First-principles data

the gas-phase reaction ScBr → Sc + Br was studied in ωB97M(2)//PBE0-D3(BJ) (remark: not checked against measurements; a ground state's spin is unsure), where its bond strength as the dissociation enthalpy at T = 298 K equals 361.5 kJ mol⁻¹.
the gas-phase reaction MgCp2(OH2) → MgCp2 + H2O was studied in PBE0-D3(BJ) (remark: not checked against measurements), where its bond strength as the dissociation enthalpy at T = 298 K equals 21.5 kJ mol⁻¹ and its ΔS of reaction at T = 298 K and p = 1 bar equals 107 J/(mol K).
the gas-phase reaction TaCl2(NH2)3 → TaCl2(NH2)2 + NH2 was studied in CCSD(T)//PBE0-D3(BJ) (remark: not checked against measurements), where its bond strength as the dissociation enthalpy at T = 298 K equals 354.7 kJ mol⁻¹.
the gas-phase reaction BiBr3 → BiBr2 + Br was studied in r2SCAN-D4//PBE0-D3(BJ) (remark: not checked against measurements), where its bond strength as the dissociation enthalpy at T = 298 K equals 251.3 kJ mol⁻¹.
Within ωB97M(2)//PBE0-D3(BJ), the gas-phase reaction ReCp(C2H4)(CO)2 → ReCp(C2H4)(CO) + CO (remark: not checked against measurements) is found to have a bond strength as the dissociation enthalpy at T = 298 K of 247.4 kJ mol⁻¹.
the gas-phase reaction MnCp(CO)2(N2) → MnCp(CO)2 + N2 was studied in ωB97M(2)//PBE0-D3(BJ) (remark: this method missed its lab check; far from the other functionals; a ground state's spin is unsure), where its bond strength as the dissociation enthalpy at T = 298 K equals 187.3 kJ mol⁻¹.
the gas-phase reaction ZnHEt → ZnEt + H was studied in ωB97M-V//PBE0-D3(BJ), where its bond strength as the dissociation enthalpy at T = 298 K equals 328.7 kJ mol⁻¹, its reaction Gibbs free energy at 298 K and 1 bar equals 294 kJ mol⁻¹, its reaction Gibbs free energy at 500 K and 1 bar equals 270 kJ mol⁻¹ and its reaction Gibbs free energy at 700 K and 1 bar equals 245 kJ mol⁻¹.
Within CCSD(T)//PBE0-D3(BJ), the gas-phase reaction Ru(C4H6)(CO)3 → Ru(CO)3 + butadiene (C4H6: butadiene) (remark: not checked against measurements) is found to have a bond strength as the dissociation enthalpy at T = 298 K of 281.3 kJ mol⁻¹.
the gas-phase reaction PCl3 → PCl2 + Cl was studied in PBE0-D3(BJ), where its bond strength as the dissociation enthalpy at T = 298 K equals 316.3 kJ mol⁻¹ and its ΔS of reaction at T = 298 K and p = 1 bar equals 140 J/(mol K).
Within CCSD(T)//PBE0-D3(BJ), the gas-phase reaction SOCl2 → SOCl + Cl (remark: not checked against measurements) is found to have a bond strength as the dissociation enthalpy at T = 298 K of 205.9 kJ mol⁻¹.
the gas-phase reaction Co(iPr-amd)2 → Co(iPr-amd) + iPr-amd (iPr-amd: N,N'-diisopropylacetamidinato) was studied in ωB97M-V//PBE0-D3(BJ) (remark: not checked against measurements), where its bond strength as the dissociation enthalpy at T = 298 K equals 412.6 kJ mol⁻¹, its reaction Gibbs free energy at 298 K and 1 bar equals 352 kJ mol⁻¹, its reaction Gibbs free energy at 500 K and 1 bar equals 307 kJ mol⁻¹ and its reaction Gibbs free energy at 700 K and 1 bar equals 262 kJ mol⁻¹.
the gas-phase reaction Cu(triaz) → Cu + triaz (triaz: 1,3-diisopropyltriazenido) was studied in ωB97M-V//PBE0-D3(BJ) (remark: not checked against measurements), where its bond strength as the dissociation enthalpy at T = 298 K equals 267.4 kJ mol⁻¹, its reaction Gibbs free energy at 298 K and 1 bar equals 227 kJ mol⁻¹, its reaction Gibbs free energy at 500 K and 1 bar equals 197 kJ mol⁻¹ and its reaction Gibbs free energy at 700 K and 1 bar equals 168 kJ mol⁻¹.
the gas-phase reaction SbEtCl2 → SbCl2 + Et was studied in CCSD(T)//PBE0-D3(BJ), where its bond strength as the dissociation enthalpy at T = 298 K equals 239.8 kJ mol⁻¹.
the gas-phase reaction Ti(NMe2)3(acac) → Ti(NMe2)3 + acac (acac: acetylacetonato) was studied in CCSD(T)//PBE0-D3(BJ) (remark: not checked against measurements), where its bond strength as the dissociation enthalpy at T = 298 K equals 451.1 kJ mol⁻¹.
Within CCSD(T)//PBE0-D3(BJ), the gas-phase reaction BMe2(NHtBu) → BMe2 + NHtBu (remark: not checked against measurements) is found to have a bond strength as the dissociation enthalpy at T = 298 K of 538.7 kJ mol⁻¹.
the gas-phase reaction RhCp(CO)(thf) → RhCp(thf) + CO (thf: tetrahydrofuran) was studied in ωB97M-V//PBE0-D3(BJ) (remark: not checked against measurements; unsure, as CCSD(T) disagrees), where its bond strength as the dissociation enthalpy at T = 298 K equals 187.0 kJ mol⁻¹, its reaction Gibbs free energy at 298 K and 1 bar equals 137 kJ mol⁻¹, its reaction Gibbs free energy at 500 K and 1 bar equals 102 kJ mol⁻¹ and its reaction Gibbs free energy at 700 K and 1 bar equals 68 kJ mol⁻¹.